Calculated properties

[r2SCAN] amorphous InGaZnO_x (In/Ga/Zn molar ratio 5/1/3), In atom (neighbours O at 2.05, 2.13, 2.22 and 2.30 Å; H at 1.89 Å; nearest metal Ga at 2.95 Å; 1.89 Å from the defect) at an O vacancy holding one H (charge +1; as H on metal; the missing O was bonded to 2 In and 1 Zn; nearest metals In at 2.1 Å, In at 2.1 Å, Zn at 2.2 Å, In at 3.2 Å and Zn at 3.2 Å) (remark: not checked against measurements; a learned potential made the glass; without the cell's charged background, about 0.2 eV higher per unit of positive charge; with the core hole its sign may differ): In 1s XPS binding energy shift (initial-state approximation) referenced to the mean of all In sites in the defect-free film = 1.01 eV, initial-state In 1s core-level binding energy shift relative to the same atom in the defect-free structure = 0.51 eV
[rev-vdW-DF2] reaction Ru(CH2CHCHCH2)(PhEt)(g) + 24 H2O(g) → Ru(s) + 12 CO2(g) + 32 H2(g), PhEt: ethylbenzene (remark: this method missed its lab check, putting depositions too far uphill): ΔE_elec of reaction = 10.72 eV, reaction Gibbs energy at 200 °C with all gaseous species at partial pressures of 1 bar = -4.57 eV, reaction Gibbs energy at 300 °C with all gaseous species at partial pressures of 1 bar = -6.59 eV, reaction Gibbs energy at 400 °C with all gaseous species at partial pressures of 1 bar = -8.69 eV